- In4PAs2Sb in R3m, +3% biaxial strain in the (0001) plane, other dimensions held: GFN1-xTB (tight binding) strain energy 17.65 meV per atom, average in-plane normal stress (+ tensile, − compressive) 3.058 GPa
- ordered Cd₀.₅Zn₀.₅O in R3m, #160, +3% biaxial strain in the (10-10) plane, other dimensions held: DFT (r2SCAN) strain energy 20.98 meV per atom, average in-plane normal stress (+ tensile, − compressive) 7.589 GPa
- GeSi₂O₆ in C222, #21, +1% biaxial strain in the (001) plane, other dimensions held: DFT (LDA) strain energy 1.856 meV per atom, average in-plane normal stress (+ tensile, − compressive) 2.446 GPa
- pyrochlore cadmium pyrotantalate, -3% biaxial strain in the (001) plane: CHGNet 0.3.0 (machine-learned potential) strain energy 18.79 meV per atom, average in-plane normal stress (+ tensile, − compressive) -7.764 GPa
- ordered CoGe₀.₂₅Si₀.₇₅ in R3, #146, +3% biaxial strain in the (10-10) plane: DFT-PBEsol strain energy 23.52 meV per atom, average in-plane normal stress (+ tensile, − compressive) 10.96 GPa
- strontium stannate in P4/mbm, #127, -2.25% biaxial strain in the (001) plane: MACE-MPA-0+D3(BJ) (machine-learned potential) strain energy 12.13 meV per atom, average in-plane normal stress (+ tensile, − compressive) -6.726 GPa
- RbZn4As3 in P4/mmm, +1.6% uniaxial strain along [110], other dimensions held: CHGNet 0.3.0+D3(BJ) (machine-learned potential) strain energy 0.835 meV per atom, longitudinal stress in uniaxial tension (+) or compression (−) 0.694 GPa
- ordered Ge₀.₂₅Si₀.₇₅ in P4̄m2, #115, +3.6% biaxial strain in the (100) plane: GFN1-xTB (tight binding) strain energy 27.29 meV per atom, average in-plane normal stress (+ tensile, − compressive) 5.016 GPa
- TaRuCoAl in P4mm, -0.75% biaxial strain in the (001) plane: PET-OMAD-S (machine-learned potential) strain energy 1.817 meV per atom, average in-plane normal stress (+ tensile, − compressive) -2.915 GPa
- Hf₂VCN₂ in Imm2, #44, -1.5% biaxial strain in the (010) plane: PET-OMAD-S (machine-learned potential) (remark: not the ground state) strain energy 9.328 meV per atom, average in-plane normal stress (+ tensile, − compressive) -9.726 GPa
- AuCd3 in Pm-3m, -1.6% biaxial strain in the (001) plane: MACE-MPA-0 (machine-learned potential) strain energy 2.428 meV per atom, average in-plane normal stress (+ tensile, − compressive) -1.242 GPa
- Ti in Fm-3m, -1.5% biaxial strain in the (110) plane: GFN1-xTB (tight binding) strain energy 6.219 meV per atom, average in-plane normal stress (+ tensile, − compressive) -3.921 GPa
- BaSr₂Ti₃O₉ in P3̄m1, #164, -1% biaxial strain in the (0001) plane: MACE-MPA-0 (machine-learned potential) strain energy 2.934 meV per atom, average in-plane normal stress (+ tensile, − compressive) -3.798 GPa
- indium nitride in F4̄3m, #216, -1% uniaxial strain along [111]: GFN1-xTB (tight binding) strain energy 0.498 meV per atom, longitudinal stress in uniaxial tension (+) or compression (−) -0.927 GPa
- Ruddlesden-Popper strontium orthostannate in I4/mmm, #139, -1.2% biaxial strain in the (100) plane: SevenNet-0 (machine-learned potential) strain energy 3.543 meV per atom, average in-plane normal stress (+ tensile, − compressive) -3.125 GPa
- CoPt₂NiSi₄ in Pm, #6, +4.5% shear strain between [001] and [010]: MACE-MPA-0 (machine-learned potential) strain energy 8.164 meV per atom, shear stress τ 4.266 GPa
- TiW in Cmmm, -1% biaxial strain in the (001) plane: revPBE (remark: doubtful) strain energy 2.975 meV per atom
- InAlAsSb in Pmm2, +0.5% biaxial strain in the (001) plane: DFT-PBE strain energy 0.252 meV per atom, average in-plane normal stress (+ tensile, − compressive) 0.370 GPa
- ordered Sn₀.₁₂₅Si₀.₃₇₅Ge₀.₅ in Amm2, #38, -1.2% biaxial strain in the (001) plane: PET-OMAD-S (machine-learned potential) strain energy 2.097 meV per atom, average in-plane normal stress (+ tensile, − compressive) -1.254 GPa
- Cu₂GaAlO₄ in Pnnm, #58, -1.5% biaxial strain in the (001) plane: DFT-PBEsol strain energy 6.987 meV per atom, average in-plane normal stress (+ tensile, − compressive) -6.979 GPa
- Sn₅Ge₃Si₄ in P3m1, #156, -4.5% uniaxial strain along [1-100], other dimensions held: HSEsol (remark: doubtful: it includes the strain energy of another functional's geometry) strain energy 19.72 meV per atom
- Ru₂CoNiSi₈ in Cm, #8, -3% uniaxial strain along [001], other dimensions held: PET-OMat-S (machine-learned potential) strain energy 10.16 meV per atom, longitudinal stress in uniaxial tension (+) or compression (−) -8.050 GPa
- ordered W₀.₇₅Mo₀.₂₅O₃ in I4mm, #107, -0.8% uniaxial strain along [001]: DFT-PBEsol strain energy 0.617 meV per atom, longitudinal stress in uniaxial tension (+) or compression (−) -1.545 GPa
- CaGaN in P4/nmm, #129, -1.6% biaxial strain in the (001) plane: PET-OMAD-S (machine-learned potential) strain energy 4.569 meV per atom, average in-plane normal stress (+ tensile, − compressive) -3.022 GPa
- CaCoNiAs₂ in I4̄m2, #119, -2% biaxial strain in the (110) plane: MACE-MPA-0 (machine-learned potential) strain energy 4.419 meV per atom, average in-plane normal stress (+ tensile, − compressive) -2.246 GPa
- Ba₃SnTi₂O₉ in P4/mmm, #123, +0.8% uniaxial strain along [001]: PET-OMat-S (machine-learned potential) strain energy 0.569 meV per atom, longitudinal stress in uniaxial tension (+) or compression (−) 1.665 GPa
- lithium nitride in P6/mmm, #191, -0.5% uniaxial strain along [0001]: BLYP strain energy 0.137 meV per atom, longitudinal stress in uniaxial tension (+) or compression (−) -0.706 GPa
- SnS, sheet, +3.2% uniaxial strain along a shortest lattice vector, other dimensions held: PET-OMat-S (machine-learned potential) strain energy 5.055 meV per atom, uniaxial stress (tension positive) 1.130 N/m
- Si₃Ge₂Sn in P3m1, #156, -1.2% biaxial strain in the (10-10) plane: GFN1-xTB (tight binding) strain energy 2.861 meV per atom, average in-plane normal stress (+ tensile, − compressive) -1.583 GPa
- Fe₂CoNi in P6̄m2, #187, +2% biaxial strain in the (11-20) plane, other dimensions held: PET-OMat-S (machine-learned potential) strain energy 7.383 meV per atom, average in-plane normal stress (+ tensile, − compressive) 3.921 GPa
- ordered Sn₀.₂₅Si₀.₇₅ in P3m1, #156, +0.8% biaxial strain in the (0001) plane: DFT (r2SCAN) strain energy 1.731 meV per atom, average in-plane normal stress (+ tensile, − compressive) 1.445 GPa
- ordered Sn₀.₂₅Si₀.₇₅O₂ in P3, #143, +1.5% biaxial strain in the (0001) plane: rigid-ion Morse (force field) strain energy 3.391 meV per atom, average in-plane normal stress (+ tensile, − compressive) 1.906 GPa